clean Ru(0001) surface, dicarbonyl(cyclopentadienyl)cobalt adsorbed on a full inhibitor layer of (dimethylamino)trimethylsilane (bound by SiMe3(NMe2) → SiC5H14N* + ½ H2; 1.9 per nm²), 1.57 nm² cell | transition-state theory on optB88-vdW//r²SCAN+rVV10 (remark: not checked against measurements; it binds more strongly between the inhibitors; with estimated vibrations) | log10(k_des/s⁻¹) for molecular desorption at 150 °C 12.6